Computed values

r²SCAN predicts that interstitial molecular O2 in amorphous InGaZnO4 quenched at 3 K/ps (site by a void, relaxed structure for q = 0: triplet O2, zero metal coordination on each O) (remark: a learned potential made the glass; not checked against measurements, and a related check on crystals missed; one site in one model) has an effective Hubbard correlation energy U of the defect of 0.43 eV.